Simulation summary

compound & case & method & remark & free-surface segregation energy from a substitutional site in bulk Mo (negative if bound) (solute at its most stable site on either fracture surface) [eV] \\
\hline
copper solute at the Σ5 (210)[001] coincidence-site-lattice symmetric tilt boundary in bcc molybdenum & one solute atom per 0.89 nm² & r2SCAN & not checked against measurements & -1.76 \\